{"formula": "orthorhombic Ag4Al", "sg": "Immm", "case": "at 15 GPa", "xc": "EAM (force field)", "volume per atom [Å³ per atom]": 15.2}
{"formula": "orthorhombic Au3TaSe2Te2", "sg": "Cmm2", "xc": "PET-OMAD-S (machine-learned potential)", "volume per atom [Å³ per atom]": 28.9}
{"formula": "trigonal WNbC2", "sg": "P31m", "xc": "PET-OMat-S (machine-learned potential)", "volume per atom [Å³ per atom]": 11.8}
{"formula": "In5PAsSb3", "sg": "Imm2", "case": "at 1 GPa", "xc": "SCAN", "volume per atom [Å³ per atom]": 30.8}
{"formula": "trigonal LiInTe2", "sg": "P-3m1", "case": "at 2 GPa", "xc": "DFT (PBEsol)", "volume per atom [Å³ per atom]": 24.9}
{"formula": "monoclinic Sr2SbAsH2", "sg": "Pm", "xc": "hybrid DFT (HSE06)", "volume per atom [Å³ per atom]": 24.5}
{"formula": "orthorhombic Mo4Ir3Pt", "sg": "Cmm2", "xc": "optPBE-vdW", "volume per atom [Å³ per atom]": 15.2}
{"formula": "monoclinic YRhNi2", "sg": "C2/m", "xc": "DFT (PBEsol)", "volume per atom [Å³ per atom]": 14.5}